First-principles data

InPdTh (P-62m, no. 189) by r2SCAN -> Fermi speed 3.76 10⁵ m/s
GaZnIr$_2$ (Fm-3m, no. 225) by r2SCAN -> theoretical band gap 0.0 eV
AuCuTe (F-43m, no. 216) by r2SCAN+rVV10 -> magnetic moment 0.0 μB/atom
Be$_2$CoLa (R3m, no. 160) by r2SCAN+rVV10 -> magnetic moment 0.0 μB/atom